Computed values

According to r2SCAN + Boltzmann transport with a constant relaxation time, tetragonal CaIn (I4/mmm) (r2SCAN structure) (remark: this method missed its lab check on Hall coefficients for a constant mean free path; a component's sign depends on the scattering that is assumed; so anisotropic that a polycrystal's value can lie far from the mean) has a low-field ordinary Hall constant at 295 K for a field applied along the a direction (positive if hole-like) of 0.823 ×10⁻¹⁰ m³/C, a low-field ordinary Hall coefficient R$_{H}$ at 295 K for B ∥ c of -0.630 ×10⁻¹⁰ m³/C and an ordinary R$_{H}$ at 295 K (low-field limit, directional average, negative if electron-like) of 0.339 ×10⁻¹⁰ m³/C.
At the r2SCAN + Boltzmann transport with a constant relaxation time level, hexagonal YAuIn (P-62m) (r2SCAN structure) (remark: this method missed its lab check on Hall coefficients for a constant mean free path; so anisotropic that a polycrystal's value can lie far from the mean) shows a low-field ordinary Hall constant at 295 K for a field applied along the a direction (positive if hole-like) of 3.56 ×10⁻¹⁰ m³/C, a low-field ordinary Hall coefficient R$_{H}$ at 295 K for B ∥ c of 77.1 ×10⁻¹⁰ m³/C and an ordinary R$_{H}$ at 295 K (low-field limit, directional average, negative if electron-like) of 28.1 ×10⁻¹⁰ m³/C.
At the PBEsol + Boltzmann transport with a constant mean free path level, tetragonal LiRuSn$_{4}$ (I4/mcm) (r2SCAN structure) (remark: the same calculation in r2SCAN missed its lab check; so anisotropic that a polycrystal's value can lie far from the mean) shows a low-field ordinary Hall constant at 295 K for a field applied along the a direction (positive if hole-like) of 6.73 ×10⁻¹⁰ m³/C, a low-field ordinary Hall coefficient R$_{H}$ at 295 K for B ∥ c of 14.8 ×10⁻¹⁰ m³/C and an ordinary R$_{H}$ at 295 K (low-field limit, directional average, negative if electron-like) of 9.44 ×10⁻¹⁰ m³/C.
At the LAK + Boltzmann transport with a constant relaxation time level, alpha-Ti$_{2}$Be$_{17}$ (r2SCAN structure) (remark: the same calculation in r2SCAN missed its lab check on Hall coefficients for a constant mean free path) shows a low-field ordinary Hall constant at 295 K for a field applied along the a direction (positive if hole-like) of 4.02 ×10⁻¹⁰ m³/C, a low-field ordinary Hall coefficient R$_{H}$ at 295 K for B ∥ c of 1.28 ×10⁻¹⁰ m³/C and an ordinary R$_{H}$ at 295 K (low-field limit, directional average, negative if electron-like) of 3.10 ×10⁻¹⁰ m³/C.
According to r2SCAN + Boltzmann transport with a constant mean free path, orthorhombic Ca$_{2}$In (Pnma) (r2SCAN structure, axes b < a < c) (remark: this method missed its lab check; the bands' parts of the mean Hall coefficient nearly cancel, so unequal scattering could change even its sign) has a low-field ordinary Hall constant at 295 K for a field applied along the a direction (positive if hole-like) of -5.46 ×10⁻¹⁰ m³/C, an ordinary Hall coefficient R$_{0}$ at 295 K in a weak field parallel to b (negative for electron-like carriers) of -7.48 ×10⁻¹⁰ m³/C, a low-field ordinary Hall coefficient R$_{H}$ at 295 K for B ∥ c of -2.17 ×10⁻¹⁰ m³/C and an ordinary R$_{H}$ at 295 K (low-field limit, directional average, negative if electron-like) of -5.04 ×10⁻¹⁰ m³/C.
According to PBEsol + Boltzmann transport with a constant relaxation time, orthorhombic TaRhP (Pnma) (r2SCAN structure, axes b < a < c) (remark: the same calculation in r2SCAN missed its lab check on Hall coefficients for a constant mean free path) has a low-field ordinary Hall constant at 295 K for a field applied along the a direction (positive if hole-like) of -0.952 ×10⁻¹⁰ m³/C, an ordinary Hall coefficient R$_{0}$ at 295 K in a weak field parallel to b (negative for electron-like carriers) of -3.98 ×10⁻¹⁰ m³/C, a low-field ordinary Hall coefficient R$_{H}$ at 295 K for B ∥ c of -0.259 ×10⁻¹⁰ m³/C and an ordinary R$_{H}$ at 295 K (low-field limit, directional average, negative if electron-like) of -1.73 ×10⁻¹⁰ m³/C.
At the PBEsol + Boltzmann transport with a constant mean free path level, tetragonal hafnium diantimonide (P4/nmm) (r2SCAN structure) (remark: the same calculation in r2SCAN missed its lab check; may not be converged; so anisotropic that a polycrystal's value can lie far from the mean) shows a low-field ordinary Hall constant at 295 K for a field applied along the a direction (positive if hole-like) of 3.27 ×10⁻¹⁰ m³/C, a low-field ordinary Hall coefficient R$_{H}$ at 295 K for B ∥ c of 2.28 ×10⁻¹⁰ m³/C and an ordinary R$_{H}$ at 295 K (low-field limit, directional average, negative if electron-like) of 2.94 ×10⁻¹⁰ m³/C.
At the r2SCAN + Boltzmann transport with a constant relaxation time level, tetragonal LaCu$_{2}$Ge$_{2}$ (I4/mmm) (r2SCAN structure) (remark: this method missed its lab check on Hall coefficients for a constant mean free path) shows a low-field ordinary Hall constant at 295 K for a field applied along the a direction (positive if hole-like) of 3.08 ×10⁻¹⁰ m³/C, a low-field ordinary Hall coefficient R$_{H}$ at 295 K for B ∥ c of 0.401 ×10⁻¹⁰ m³/C and an ordinary R$_{H}$ at 295 K (low-field limit, directional average, negative if electron-like) of 2.19 ×10⁻¹⁰ m³/C.
According to HSE06 + Boltzmann transport with a constant relaxation time, triclinic PbPt$_{2}$O$_{4}$ (P-1) (r2SCAN structure, axes a < b < c) (remark: the same calculation in r2SCAN missed its lab check on Hall coefficients for a constant mean free path; so anisotropic that a polycrystal's value can lie far from the mean) has an ordinary R$_{H}$ at 295 K (low-field limit, directional average, negative if electron-like) of 3.19 ×10⁻¹⁰ m³/C.
According to r2SCAN + spin-orbit coupling + Boltzmann transport with a constant relaxation time, YPt2B (P6222) (r2SCAN structure) (remark: the same calculation in r2SCAN missed its lab check on Hall coefficients for a constant mean free path; the mean Hall coefficient's sign depends on the scattering that is assumed) has a low-field ordinary Hall constant at 295 K for a field applied along the a direction (positive if hole-like) of -20.3 ×10⁻¹⁰ m³/C, a low-field ordinary Hall coefficient R$_{H}$ at 295 K for B ∥ c of -38.9 ×10⁻¹⁰ m³/C and an ordinary R$_{H}$ at 295 K (low-field limit, directional average, negative if electron-like) of -26.5 ×10⁻¹⁰ m³/C.
At the r2SCAN + Boltzmann transport with electron-phonon scattering level, orthorhombic NiSi$_{2}$P$_{3}$ (Imm2) (axes a < c < b) (remark: this method missed its lab check on Hall coefficients for a constant mean free path; so anisotropic that a polycrystal's value can lie far from the mean) shows a low-field ordinary Hall constant at 295 K for a field applied along the a direction (positive if hole-like) of 42.8 ×10⁻¹⁰ m³/C, an ordinary Hall coefficient R$_{0}$ at 295 K in a weak field parallel to b (negative for electron-like carriers) of 14.1 ×10⁻¹⁰ m³/C, a low-field ordinary Hall coefficient R$_{H}$ at 295 K for B ∥ c of 11.8 ×10⁻¹⁰ m³/C, an ordinary R$_{H}$ at 295 K (low-field limit, directional average, negative if electron-like) of 22.9 ×10⁻¹⁰ m³/C and a phonon-limited μ$_{H}$ at 295 K (from directional averages) of 63 cm²/Vs.
According to HSE06 + Boltzmann transport with a constant mean free path, MgZn2-type ZrRu$_{2}$ (r2SCAN structure) (remark: the same calculation in r2SCAN missed its lab check; the mean Hall coefficient's sign depends on the scattering that is assumed) has a low-field ordinary Hall constant at 295 K for a field applied along the a direction (positive if hole-like) of 1.56 ×10⁻¹⁰ m³/C, a low-field ordinary Hall coefficient R$_{H}$ at 295 K for B ∥ c of -1.64 ×10⁻¹⁰ m³/C and an ordinary R$_{H}$ at 295 K (low-field limit, directional average, negative if electron-like) of 0.492 ×10⁻¹⁰ m³/C.
At the HSE06 + Boltzmann transport with a constant relaxation time level, hexagonal ScAuSi (P-6m2) (r2SCAN structure) (remark: the same calculation in r2SCAN missed its lab check on Hall coefficients for a constant mean free path; a component's sign depends on the scattering that is assumed) shows a low-field ordinary Hall constant at 295 K for a field applied along the a direction (positive if hole-like) of 87.3 ×10⁻¹⁰ m³/C, a low-field ordinary Hall coefficient R$_{H}$ at 295 K for B ∥ c of 223 ×10⁻¹⁰ m³/C and an ordinary R$_{H}$ at 295 K (low-field limit, directional average, negative if electron-like) of 133 ×10⁻¹⁰ m³/C.
At the r2SCAN + spin-orbit coupling + Boltzmann transport with a constant mean free path level, hexagonal HfIrSn (P-62m) (r2SCAN structure) (remark: the same calculation in r2SCAN missed its lab check; so anisotropic that a polycrystal's value can lie far from the mean; numerically unsure, as it hardly conducts in one direction) shows a low-field ordinary Hall constant at 295 K for a field applied along the a direction (positive if hole-like) of 21.2 ×10⁻¹⁰ m³/C, a low-field ordinary Hall coefficient R$_{H}$ at 295 K for B ∥ c of 156 ×10⁻¹⁰ m³/C and an ordinary R$_{H}$ at 295 K (low-field limit, directional average, negative if electron-like) of 66.3 ×10⁻¹⁰ m³/C.
At the r2SCAN + Boltzmann transport with electron-phonon scattering level, Mo (Im-3m) (remark: this method missed its lab check on Hall coefficients for a constant mean free path) shows a normal Hall coefficient at 295 K (low field, negative for n-type conduction) of 1.85 ×10⁻¹⁰ m³/C and a phonon-limited Hall mobility μ$_{H}$ at 295 K of 35 cm²/Vs.
At the r2SCAN + spin-orbit coupling + Boltzmann transport with a constant mean free path level, Ca5Au3 (I4/mcm) (r2SCAN structure) (remark: the same calculation in r2SCAN missed its lab check; a component's sign depends on the scattering that is assumed) shows a low-field ordinary Hall constant at 295 K for a field applied along the a direction (positive if hole-like) of -8.80 ×10⁻¹⁰ m³/C, a low-field ordinary Hall coefficient R$_{H}$ at 295 K for B ∥ c of 3.38 ×10⁻¹⁰ m³/C and an ordinary R$_{H}$ at 295 K (low-field limit, directional average, negative if electron-like) of -4.74 ×10⁻¹⁰ m³/C.
At the HSE06 + Boltzmann transport with a constant mean free path level, tetragonal Nb$_{5}$Pd$_{4}$P$_{4}$ (I4/m) (r2SCAN structure) (remark: the same calculation in r2SCAN missed its lab check) shows a low-field ordinary Hall constant at 295 K for a field applied along the a direction (positive if hole-like) of 0.766 ×10⁻¹⁰ m³/C, a low-field ordinary Hall coefficient R$_{H}$ at 295 K for B ∥ c of 9.29 ×10⁻¹⁰ m³/C and an ordinary R$_{H}$ at 295 K (low-field limit, directional average, negative if electron-like) of 3.61 ×10⁻¹⁰ m³/C.
According to HSE06 + Boltzmann transport with a constant mean free path, 1T-iridium ditelluride (r2SCAN structure) (remark: the same calculation in r2SCAN missed its lab check; without dispersion, so weakly bound layers or chains may lie too far apart; the mean Hall coefficient's sign depends on the scattering that is assumed) has a low-field ordinary Hall constant at 295 K for a field applied along the a direction (positive if hole-like) of 1.66 ×10⁻¹⁰ m³/C, a low-field ordinary Hall coefficient R$_{H}$ at 295 K for B ∥ c of 3.93 ×10⁻¹⁰ m³/C and an ordinary R$_{H}$ at 295 K (low-field limit, directional average, negative if electron-like) of 2.42 ×10⁻¹⁰ m³/C.
At the r2SCAN + spin-orbit coupling + Boltzmann transport with a constant relaxation time level, Ag2ScAl (Fm-3m) (r2SCAN structure) (remark: the same calculation in r2SCAN missed its lab check on Hall coefficients for a constant mean free path) shows a normal Hall coefficient at 295 K (low field, negative for n-type conduction) of 0.210 ×10⁻¹⁰ m³/C.
According to HSE06 + Boltzmann transport with a constant relaxation time, orthorhombic TiPtSi (Pnma) (r2SCAN structure, axes b < a < c) (remark: the same calculation in r2SCAN missed its lab check on Hall coefficients for a constant mean free path; a component's sign depends on the scattering that is assumed) has a low-field ordinary Hall constant at 295 K for a field applied along the a direction (positive if hole-like) of -37.1 ×10⁻¹⁰ m³/C, an ordinary Hall coefficient R$_{0}$ at 295 K in a weak field parallel to b (negative for electron-like carriers) of 56.7 ×10⁻¹⁰ m³/C, a low-field ordinary Hall coefficient R$_{H}$ at 295 K for B ∥ c of -11.5 ×10⁻¹⁰ m³/C and an ordinary R$_{H}$ at 295 K (low-field limit, directional average, negative if electron-like) of 2.73 ×10⁻¹⁰ m³/C.
According to r2SCAN + spin-orbit coupling + Boltzmann transport with a constant relaxation time, B20 RhGe (P213) (r2SCAN structure) (remark: the same calculation in r2SCAN missed its lab check on Hall coefficients for a constant mean free path; the mean Hall coefficient's sign depends on the scattering that is assumed) has a normal Hall coefficient at 295 K (low field, negative for n-type conduction) of 14.0 ×10⁻¹⁰ m³/C.
According to r2SCAN + spin-orbit coupling + Boltzmann transport with a constant mean free path, D022 niobium trialuminide (I4/mmm) (r2SCAN structure) (remark: the same calculation in r2SCAN missed its lab check; the mean Hall coefficient's sign depends on the scattering that is assumed) has a low-field ordinary Hall constant at 295 K for a field applied along the a direction (positive if hole-like) of -6.17 ×10⁻¹⁰ m³/C, a low-field ordinary Hall coefficient R$_{H}$ at 295 K for B ∥ c of 84.6 ×10⁻¹⁰ m³/C and an ordinary R$_{H}$ at 295 K (low-field limit, directional average, negative if electron-like) of 24.1 ×10⁻¹⁰ m³/C.
At the r2SCAN + spin-orbit coupling + Boltzmann transport with a constant mean free path level, hexagonal ScCuGe (P-62m) (r2SCAN structure) (remark: the same calculation in r2SCAN missed its lab check; the mean Hall coefficient's sign depends on the scattering that is assumed; so anisotropic that a polycrystal's value can lie far from the mean) shows a low-field ordinary Hall constant at 295 K for a field applied along the a direction (positive if hole-like) of -17.7 ×10⁻¹⁰ m³/C, a low-field ordinary Hall coefficient R$_{H}$ at 295 K for B ∥ c of 31.7 ×10⁻¹⁰ m³/C and an ordinary R$_{H}$ at 295 K (low-field limit, directional average, negative if electron-like) of -1.25 ×10⁻¹⁰ m³/C.
According to r2SCAN + Boltzmann transport with a constant mean free path, hcp hafnium (r2SCAN structure) (remark: this method missed its lab check; the bands' parts of the mean Hall coefficient nearly cancel, so unequal scattering could change even its sign) has a low-field ordinary Hall constant at 295 K for a field applied along the a direction (positive if hole-like) of -2.14 ×10⁻¹⁰ m³/C, a low-field ordinary Hall coefficient R$_{H}$ at 295 K for B ∥ c of 0.052 ×10⁻¹⁰ m³/C and an ordinary R$_{H}$ at 295 K (low-field limit, directional average, negative if electron-like) of -1.41 ×10⁻¹⁰ m³/C.
At the r2SCAN + spin-orbit coupling + Boltzmann transport with a constant relaxation time level, Cr3Si-type trimolybdenum silicide (r2SCAN structure) (remark: the same calculation in r2SCAN missed its lab check on Hall coefficients for a constant mean free path; the mean Hall coefficient's sign depends on the scattering that is assumed) shows a normal Hall coefficient at 295 K (low field, negative for n-type conduction) of 0.293 ×10⁻¹⁰ m³/C.
According to HSE06 + Boltzmann transport with a constant relaxation time, antiperovskite Sc$_{3}$InC (Pm-3m) (r2SCAN structure) (remark: the same calculation in r2SCAN missed its lab check on Hall coefficients for a constant mean free path; its Fermi surface is small, so slight doping could change this greatly) has a normal Hall coefficient at 295 K (low field, negative for n-type conduction) of -131 ×10⁻¹⁰ m³/C.
At the LAK + Boltzmann transport with a constant mean free path level, Heusler ScNi$_{2}$Sn (Fm-3m) (r2SCAN structure) (remark: the same calculation in r2SCAN missed its lab check) shows a normal Hall coefficient at 295 K (low field, negative for n-type conduction) of 2.60 ×10⁻¹⁰ m³/C.
According to r2SCAN + spin-orbit coupling + Boltzmann transport with a constant mean free path, orthorhombic YNiAl$_{2}$ (Cmcm) (r2SCAN structure, axes a < c < b) (remark: the same calculation in r2SCAN missed its lab check; a component's sign depends on the scattering that is assumed; so anisotropic that a polycrystal's value can lie far from the mean) has a low-field ordinary Hall constant at 295 K for a field applied along the a direction (positive if hole-like) of -0.909 ×10⁻¹⁰ m³/C, an ordinary Hall coefficient R$_{0}$ at 295 K in a weak field parallel to b (negative for electron-like carriers) of 4.92 ×10⁻¹⁰ m³/C, a low-field ordinary Hall coefficient R$_{H}$ at 295 K for B ∥ c of 3.04 ×10⁻¹⁰ m³/C and an ordinary R$_{H}$ at 295 K (low-field limit, directional average, negative if electron-like) of 2.35 ×10⁻¹⁰ m³/C.
According to r2SCAN + Boltzmann transport with a constant relaxation time, cubic perovskite SrNbO$_{3}$ (Pm-3m) (r2SCAN structure) (remark: this method missed its lab check on Hall coefficients for a constant mean free path) has a normal Hall coefficient at 295 K (low field, negative for n-type conduction) of -3.03 ×10⁻¹⁰ m³/C.
According to LAK + Boltzmann transport with a constant relaxation time, rhombohedral Nb$_{2}$Be$_{17}$ (R-3m) (r2SCAN structure) (remark: the same calculation in r2SCAN missed its lab check on Hall coefficients for a constant mean free path) has a low-field ordinary Hall constant at 295 K for a field applied along the a direction (positive if hole-like) of 4.87 ×10⁻¹⁰ m³/C, a low-field ordinary Hall coefficient R$_{H}$ at 295 K for B ∥ c of 1.11 ×10⁻¹⁰ m³/C and an ordinary R$_{H}$ at 295 K (low-field limit, directional average, negative if electron-like) of 3.62 ×10⁻¹⁰ m³/C.
At the PBEsol + Boltzmann transport with a constant mean free path level, tetragonal LaRuGe (P4/nmm) (r2SCAN structure) (remark: the same calculation in r2SCAN missed its lab check; a component's sign depends on the scattering that is assumed) shows a low-field ordinary Hall constant at 295 K for a field applied along the a direction (positive if hole-like) of 0.857 ×10⁻¹⁰ m³/C, a low-field ordinary Hall coefficient R$_{H}$ at 295 K for B ∥ c of 3.96 ×10⁻¹⁰ m³/C and an ordinary R$_{H}$ at 295 K (low-field limit, directional average, negative if electron-like) of 1.89 ×10⁻¹⁰ m³/C.
At the r2SCAN + spin-orbit coupling + Boltzmann transport with a constant relaxation time level, orthorhombic TiPdGe (Pnma) (r2SCAN structure, axes b < a < c) (remark: the same calculation in r2SCAN missed its lab check on Hall coefficients for a constant mean free path; its Fermi surface is small, so slight doping could change this greatly) shows a low-field ordinary Hall constant at 295 K for a field applied along the a direction (positive if hole-like) of -24.1 ×10⁻¹⁰ m³/C, an ordinary Hall coefficient R$_{0}$ at 295 K in a weak field parallel to b (negative for electron-like carriers) of 73.5 ×10⁻¹⁰ m³/C, a low-field ordinary Hall coefficient R$_{H}$ at 295 K for B ∥ c of 39.2 ×10⁻¹⁰ m³/C and an ordinary R$_{H}$ at 295 K (low-field limit, directional average, negative if electron-like) of 29.6 ×10⁻¹⁰ m³/C.